DFT results

According to r²SCAN, Mg<sub>2</sub>STe (R3m) ((0001)-plane biaxial strain: +4.5%) has a lowest q = 0 optical phonon frequency ν<sub>opt</sub> (minus sign if imaginary) of 70.03 cm⁻¹, an average lattice thermal conductivity at 300 K of 7.135 W/(m K), a κ<sub>lat</sub> ⊥ c at 300 K of 7.474 W/(m K), a phonon thermal conductivity along the c-axis at 300 K of 6.457 W/(m K) and a directionally averaged lattice thermal conductivity at 300 K without isotope scattering of 7.419 W/(m K).
According to r²SCAN, AlSc<sub>6</sub>N<sub>7</sub> (Immm) (+1.6% (001) biaxial strain, out-of-plane dimension fixed) has a lowest q = 0 optical phonon frequency ν<sub>opt</sub> (minus sign if imaginary) of -170.3 cm⁻¹.
According to MACE-MPA-0 (machine-learned potential), CuPdSbO (P4/nmm) (using the PdCuAsO cell parameters) has a lowest q = 0 optical phonon frequency ν<sub>opt</sub> (minus sign if imaginary) of 27.89 cm⁻¹.
According to PBEsol0, CaZrO3 (R3c) has a lowest q = 0 optical phonon frequency ν<sub>opt</sub> (minus sign if imaginary) of 182.9 cm⁻¹.
According to r²SCAN, B19 PtV ([001] axis strained uniaxially by +4.5%) has a lowest q = 0 optical phonon frequency ν<sub>opt</sub> (minus sign if imaginary) of 86.99 cm⁻¹.
According to GGA-PBEsol, CdLuNO (Pmma) (on the lattice of MgLuNO) has a lowest q = 0 optical phonon frequency ν<sub>opt</sub> (minus sign if imaginary) of 25.45 cm⁻¹.
At the HSE level, SnLu<sub>4</sub>C<sub>2</sub>Sb (P-6m2) shows a lowest q = 0 optical phonon frequency ν<sub>opt</sub> (minus sign if imaginary) of 41.88 cm⁻¹.
According to HSE06+D3, In<sub>2</sub>TeS<sub>4</sub> (C2/m) ((001)-plane biaxial strain: -1.5%) has a lowest q = 0 optical phonon frequency ν<sub>opt</sub> (minus sign if imaginary) of -94.51 cm⁻¹.
According to HSE, LaAu5 (P4/mmm) has a lowest q = 0 optical phonon frequency ν<sub>opt</sub> (minus sign if imaginary) of 44.62 cm⁻¹.
According to GGA-PBEsol, Sc<sub>4</sub>Ba<sub>3</sub>O<sub>9</sub> (R-3) has a lowest q = 0 optical phonon frequency ν<sub>opt</sub> (minus sign if imaginary) of 52.52 cm⁻¹, a mean clamped-ion dielectric constant of 4.756, a static refractive index n(0) averaged over directions of 2.181 and a birefringence n<sub>∥</sub> − n<sub>⊥</sub> relative to the optic axis of 0.062.
According to BEEF-vdW, zinc-blende HgSe (F-43m) (-2% biaxial strain in the (110) plane) has a lowest q = 0 optical phonon frequency ν<sub>opt</sub> (minus sign if imaginary) of 109.0 cm⁻¹.
According to r²SCAN+rVV10, rhombohedral boron nitride ([11-20] axis strained uniaxially by -1%) has a lowest q = 0 optical phonon frequency ν<sub>opt</sub> (minus sign if imaginary) of 759.9 cm⁻¹, an average lattice thermal conductivity at 300 K of 208.3 W/(m K), a κ<sub>lat</sub> ⊥ c at 300 K of 308.1 W/(m K) and a directionally averaged lattice thermal conductivity at 300 K without isotope scattering of 270.0 W/(m K). As measured, unstrained BN (cubic, F-43m) has a thermal conductivity of 6 W/(cm K) (polycrystal). As measured, unstrained BN (hexagonal, P63/mmc) has a thermal conductivity of 390 W/(m K) (in the basal plane, 298 K, bulk).
At the GGA-PBEsol level, Zn<sub>4</sub>Mg<sub>2</sub>S<sub>2</sub>TeSe<sub>3</sub> (C2) shows a lowest q = 0 optical phonon frequency ν<sub>opt</sub> (minus sign if imaginary) of 57.52 cm⁻¹, a mean clamped-ion dielectric constant of 6.377 and a static refractive index n(0) averaged over directions of 2.525.
At the HSE level, MgK<sub>2</sub>GeTe<sub>4</sub> (I-42m) shows a lowest q = 0 optical phonon frequency ν<sub>opt</sub> (minus sign if imaginary) of 55.31 cm⁻¹.
According to PET-OMat-S (machine-learned potential), Cu<sub>2</sub>CaSrAs<sub>2</sub> (P-3m1) has a lowest q = 0 optical phonon frequency ν<sub>opt</sub> (minus sign if imaginary) of 78.51 cm⁻¹.
According to HSE, C11b AlCr<sub>2</sub> ((110)-plane biaxial strain: -1.6%) has a lowest q = 0 optical phonon frequency ν<sub>opt</sub> (minus sign if imaginary) of 246.5 cm⁻¹.
According to HSE, Cd<sub>4</sub>MgO<sub>5</sub> (I4/m) ((100)-plane biaxial strain: -1%) has a lowest q = 0 optical phonon frequency ν<sub>opt</sub> (minus sign if imaginary) of 108.8 cm⁻¹.
According to GGA-PBEsol, Cu<sub>2</sub>GeSSe<sub>2</sub> (Cmc2<sub>1</sub>) has a lowest q = 0 optical phonon frequency ν<sub>opt</sub> (minus sign if imaginary) of 50.31 cm⁻¹.
According to GGA-PBEsol, CsMg4Bi3 (P4/mmm) has a lowest q = 0 optical phonon frequency ν<sub>opt</sub> (minus sign if imaginary) of 40.77 cm⁻¹.
At the Stillinger-Weber (force field) level, Cd<sub>4</sub>S<sub>2</sub>SeTe (R3m) ([1-100] axis strained uniaxially by +1.5%) shows a lowest q = 0 optical phonon frequency ν<sub>opt</sub> (minus sign if imaginary) of 47.06 cm⁻¹.
According to SevenNet-0 (machine-learned potential), β-cobalt pyroarsenate (C2/m) (under 10 GPa) has a lowest q = 0 optical phonon frequency ν<sub>opt</sub> (minus sign if imaginary) of -113.7 cm⁻¹.
At the GGA-PBEsol level, Zr<sub>4</sub>CN<sub>3</sub> (P2/m) shows a lowest q = 0 optical phonon frequency ν<sub>opt</sub> (minus sign if imaginary) of 172.4 cm⁻¹, a dimensionless electron–phonon coupling λ<sub>el</sub>-ph of 0.409 and an electronic MFP λ<sub>e</sub> (T = 300 K) of 7.835 nm.
According to GGA-PBEsol, GaPdRuHf (I-4m2) has a lowest q = 0 optical phonon frequency ν<sub>opt</sub> (minus sign if imaginary) of 133.3 cm⁻¹, a basal-plane resistivity due to electron-phonon scattering at 300 K of 81.65 μΩ-cm, a ρ<sub>ph</sub>(300 K) along c of 5.586 μΩ-cm, a dimensionless electron–phonon coupling λ<sub>el</sub>-ph of 0.239 and an electronic MFP λ<sub>e</sub> (T = 300 K) of 11.37 nm.
At the r²SCAN level, RhIrCaO<sub>6</sub> (P312) shows a lowest q = 0 optical phonon frequency ν<sub>opt</sub> (minus sign if imaginary) of -194.4 cm⁻¹.